[r²SCAN on HSE06 geometries] silicon-I, interstitial Ta (Ta_i), charge 0, spin 1/2, about C3v symmetry, nucleus: Si with 4 Si at 2.32 to 2.35 Å, 4.84 Å from the atom with the most spin (remark: sensitive to the k-mesh): atomic spin population (Voronoi partitioning) = 0.030 electrons
[rev-vdW-DF2 with HSE06 band edges] ZnInGaO4 (indium gallium zinc oxide) in R3m, In-site Y (Y_In), μ_i = μ_i(pure element) for every species (remark: not checked against measurements): defect formation energy at mid-gap = -4.67 eV, most stable charge state with the Fermi level at midgap = 0.00 e
[HSE06 on r²SCAN geometries] amorphous In2O3 (a-In2O3), O atom (bonded to 3 In; 3.88 Å from the defect) at an O vacancy (charge +2; the missing O was bonded to 3 In; nearest metals In at 2.5 Å, In at 2.9 Å, In at 3.2 Å, In at 3.6 Å and In at 3.8 Å) (remark: such values missed their lab check; a learned potential made the glass; includes a lasting rearrangement of the glass): nuclear quadrupole coupling constant C_Q of ¹⁷O = 4.03 MHz
[ωB97X-D3(BJ)] gas-phase reaction SiCl4 + HN(CH3)2 → SiCl3N(CH3)2 + HCl: singlet TS entropy relative to isolated reactants (T = 298 K, p = 1 bar) = -166.6 J/(mol K), ZPE contribution to ΔH‡ relative to the separated reactants on the singlet surface = 3.2 kJ mol⁻¹
[harmonic transition-state theory on rev-vdW-DF2] the reaction Ir(CH2CHCHCH2)(Cp)* + O* → Ir(cyclo[CCHCHCHCH])(CH2CHCHCH2)* + OH* on Ir(111) (remark: this method missed its lab check on barriers; a lower path, on which other bonds change too, may exist): log10 of the forward rate constant in site⁻¹ s⁻¹ at 200 °C and unit coverages = 6.3, log10 of the forward rate constant in site⁻¹ s⁻¹ at 300 °C and unit coverages = 7.5, log10 of the forward rate constant in site⁻¹ s⁻¹ at 400 °C and unit coverages = 8.4, log10 k_b (s⁻¹ per site, unit coverages) at 300 °C = -16.9
[PBEsol on r²SCAN+rVV10 geometries] Ba in place of Pb at the 180° domain wall on (100) in tetragonal PbTiO3, with a and b clamped to SrTiO3, charge 0, defect at (0, 0, 0) of the non-polar parent's cell, one defect per 65 Å² of wall, wall moving held flat (remark: not checked against measurements): E_b (wall step through the defect, easier direction) = 0.245 eV, energy barrier for the domain wall to step through the defect in the harder direction = 0.369 eV, overall activation energy for the domain wall to cross the defect, easier direction = 0.468 eV, maximum cumulative energy rise as the domain wall passes the defect, harder direction = 0.469 eV, pristine-wall migration barrier for the same area of wall = 0.317 eV
[r²SCAN+rVV10//rev-vdW-DF2] Al(CH3)Cp adsorbed on Al/Sc-terminated Al3Sc(111) (remark: the same calculation in rev-vdW-DF2 missed its lab check): formation energy referenced to solid Al and gas-phase CH4 and H2 = 6.10 eV
[ωB97M-V/SMD//B3LYP-D4 with no outer waters] dication [Ga(HO2)(H2O)5]²⁺ in water, octahedral, singlet, ligand bound by 1 O, protonated at O; ligand, in any protonation state: peroxide: IAO net charge q(Ga) = 1.38 e, intrinsic atomic orbital (IAO) charge of the HO2 ligand = -0.55 e, average IAO charge per water ligand = 0.23 e, IAO charge on the most positive H = 0.455 e
[DD-r²SCAN] monoclinic HfO2 in P21/c, Tc on Hf's site, net spin 3 μB at charge 0 and 2 μB at charge -1 (remark: the host also self-traps holes; such values missed their lab check): 0 K emission peak width (FWHM) for capture of a VBM hole by the -1 charge state = 0.54 eV
[r²SCAN-D4/SMD//B3LYP-D4 with no outer waters and a literature proton hydration energy] [WO(OH)(H2O)4]2+ = [WO(OH)2(H2O)3]+ + H+ (aqueous) (remark: the same calculation in ωB97M-V/SMD missed its lab check; the method's mean absolute error on like measurements is 4.0 log units): −log K_a at 25 °C = -7.6
[HSE06 (relaxed in HSE06)] F on O's site in amorphous In-Ga oxide (In:Ga = 1:1), at an O site originally bonded to Ga at 1.89 Å, Ga at 1.92 Å, In at 2.16 Å, Ga at 2.20 Å, Fermi level at the conduction band minimum, against ½F2 and ½O2 (remark: a learned potential made the glass; not checked against measurements; one site in one model): ΔE_f (charge +1) = -0.84 eV
[HSE06 on r²SCAN+rVV10 geometries] Te-doped polar orthorhombic Hf0.5Zr0.5O2 (Pca2₁) with Te on 12.5% of cation sites, no applied stress, one quasirandom Hf14Zr14Te4O64 supercell, single-domain homogeneous reversal by way of the T phase (P4_2/nmc) (remark: the tetragonal structure is distorted): computed E_g (at the transition state) = 4.2 eV